Crystal & Case & Method & d(H–Ga) at the defect (64-atom host supercell, 1 k-point) [angstrom] \\
\hline
cubic gallium(III) arsenide & Se$_\text{As}$-H$_\text{i}$ complex, charge state 0, C_3v symmetry & PBEsol at r2SCAN's lattice & 1.635 \\